compound & symmetry & case & method & remark & net magnetic moment μ [μ_B/atom] \\
\hline
GaPt₃ & - & slab cut parallel to the (101) plane, ~9 Å thick, outermost Pt replaced by Ni & DFT (PBEsol) & - & 0.15 \\
SnGa₂Mn₂ & - & slab cut parallel to the (0001) plane, ca. 15 Å thick, in the ordered crystal's own setting, outermost Ga sites occupied by Pb & DFT (PBEsol) & - & 0.96 \\
PdRhFe (110) & P4/nmm, No. 129 & 3.8 Å thick & DFT (r2SCAN) & doubtful & 1.61 \\
NbFeSr₂O₆ (010) & P2₁/c, No. 14 & 11.1 Å thick & hybrid DFT (HSE06) & not the ground state & 0.50 \\
Co4AlB & I422 & - & DFT (r2SCAN) & - & 0.94 \\
Mn₄CaGe₆ & I4̄2m, No. 121 & - & DFT (r2SCAN) & - & 0.75 \\
CoIr₄Ru₄ & - & slab cut parallel to the (100) plane, ca. 8 Å thick, in the ordered crystal's own setting, outermost Ir sites occupied by Rh & DFT (LDA) & - & 0.04 \\
Pt₃FeV₂ (010) & Cmmm, No. 65 & 22.6 Å thick & r2SCAN+rVV10 & not the ground state; doubtful & 0.64 \\
NiCo₄ (001) & C2/m, No. 12 & 10.5 Å thick & PBEsol+SOC & - & 1.48 \\
Ir₅Mn & - & slab cut parallel to the (010) plane, ~11 Å thick, outermost Ir replaced by Pt & DFT (r2SCAN) & - & 0.62 \\
Au₃CuTi₂ & P4mm, No. 99 & - & DFT (r2SCAN) & - & 0.17 \\
NiCoLaAs₂ (100) & I4̄m2, No. 119 & 8.1 Å thick & DFT (PBEsol) & - & 0.10 \\